Simulation summary

We ran revPBE+D3 on B1 CdO (remark: the same as without the splitting, since it is a metal in revPBE+D3) and found that its highest Γ phonon frequency (with NAC) is 254 cm-1. As measured, CdO (Fm-3m) has a zone-centre LO phonon of 65.5 meV, or 528 cm⁻¹.
When fluorite CdF₂ is calculated with revPBE, the highest Γ phonon frequency (with NAC) is 346 cm-1 and the long-wavelength LO phonon frequency ωLO is 346 cm-1. Experimentally, it has a zone-centre LO phonon of 384 cm⁻¹ (fluorite, single crystal, 295 K).